First-principles data

| compound | symmetry | method | remark | result |
|---|---|---|---|---|
| trigonal Ba3HfSn2O9 | P-3m1, no. 164 | vdW-DF3-opt1 | - | hole eff. mass (directional harmonic avg.) 1.101 m_0 |
| orthorhombic GaAsO4 | Cmmm, no. 65 | DFT-PBEsol | - | hole eff. mass (directional harmonic avg.) 1.298 m_0; G_VRH 111.7 GPa; polycrystalline Young's modulus (Hill) 283.2 GPa; polycrystalline Poisson's ratio ν (Hill average) 0.267; speed of sound (longitudinal, polycrystalline) 7.685 km s⁻¹; polycrystalline transverse sound velocity 4.330 km s⁻¹ |
| monoclinic MgCd5S4Te2 | Cm, no. 8 | mBEEF | doubtful | hole eff. mass (directional harmonic avg.) 0.697 m_0 |
| tetragonal Fr2CaH4 | I4/mmm, no. 139 | DFT-PBEsol | - | hole eff. mass (directional harmonic avg.) 0.767 m_0; G_VRH 10.99 GPa; polycrystalline Young's modulus (Hill) 27.02 GPa; c11 37.32 GPa; c12 8.89 GPa |
| monoclinic Be2Ge2P3Bi | C2, no. 5 | mBEEF | - | hole eff. mass (directional harmonic avg.) 0.209 m_0 |
| InSbTeSSe | Pm | SCAN+rVV10 | - | hole eff. mass (directional harmonic avg.) 0.435 m_0 |
| trigonal Ga5AlP4As2 | P3m1, no. 156 | r²SCAN+D3(BJ) | - | hole eff. mass (directional harmonic avg.) 0.229 m_0 |
| orthorhombic Cs2PdS2 | Immm, no. 71 | mBEEF | doubtful | hole eff. mass (directional harmonic avg.) 1.486 m_0 |
| SrGe2BrCl5 | Cm | DFT-HSE06 | doubtful | hole eff. mass (directional harmonic avg.) 1.642 m_0 |
| tetragonal Sr2PbO4 | I4/mmm, no. 139 | DFT-r2SCAN | - | hole eff. mass (directional harmonic avg.) 0.658 m_0 |
| rhombohedral MgPb4S5 | R3m, no. 160 | DFT (LDA) | - | hole eff. mass (directional harmonic avg.) 0.773 m_0 |
| triclinic MgZnCdSe2Te | P1, no. 1 | DFT-PBEsol | doubtful | hole eff. mass (directional harmonic avg.) 0.266 m_0 |
| orthorhombic Ag2TiS3 | Cmc2_1, no. 36 | AM05 | - | hole eff. mass (directional harmonic avg.) 0.510 m_0 |
| orthorhombic Rb4HICl2 | Cmmm, no. 65 | DFT-PBEsol | doubtful | hole eff. mass (directional harmonic avg.) 3.363 m_0 |
| LiScTe2 | P-3m1 | DFT-r2SCAN | - | hole eff. mass (directional harmonic avg.) 0.293 m_0 |
| monoclinic CaInO2I | C2/m, no. 12 | DFT-PBEsol | - | hole eff. mass (directional harmonic avg.) 0.916 m_0; G_VRH 20.92 GPa; polycrystalline Young's modulus (Hill) 55.78 GPa; polycrystalline Poisson's ratio ν (Hill average) 0.333; speed of sound (longitudinal, polycrystalline) 4.025 km s⁻¹ |
| tetragonal BeCd3O4 | I-42m, no. 121 | DFT-PBEsol | doubtful | hole eff. mass (directional harmonic avg.) 1.506 m_0 |
| tetragonal Cu2ZnHfS4 | I-42m, no. 121 | TASK | doubtful | hole eff. mass (directional harmonic avg.) 1.802 m_0 |
| orthorhombic Ba3CaTe4 | Cmmm, no. 65 | DFT-PBEsol | - | hole eff. mass (directional harmonic avg.) 0.345 m_0; G_VRH 18.85 GPa; polycrystalline Young's modulus (Hill) 47.67 GPa; polycrystalline Poisson's ratio ν (Hill average) 0.265; speed of sound (longitudinal, polycrystalline) 3.398 km s⁻¹ |
| trigonal SnGeTiO6 | P312, no. 149 | DFT-r2SCAN | - | hole eff. mass (directional harmonic avg.) 1.734 m_0 |
| monoclinic LuNbS4 | P2/c, no. 13 | DFT-PBEsol | - | hole eff. mass (directional harmonic avg.) 0.371 m_0; G_VRH 26.94 GPa; polycrystalline Young's modulus (Hill) 72.71 GPa; polycrystalline Poisson's ratio ν (Hill average) 0.349; speed of sound (longitudinal, polycrystalline) 4.649 km s⁻¹ |
| monoclinic Al4NP2As | Pm, no. 6 | DFT-r2SCAN | doubtful: the gap is so narrow that the bands may be inverted | hole eff. mass (directional harmonic avg.) 0.361 m_0 |
| monoclinic BaNbSbO6 | Cm, no. 8 | DFT-r2SCAN | doubtful | hole eff. mass (directional harmonic avg.) 3.761 m_0 |
| rhombohedral RbLaO2 | R3m, no. 160 | DFT-PBEsol | doubtful | hole eff. mass (directional harmonic avg.) 2.785 m_0 |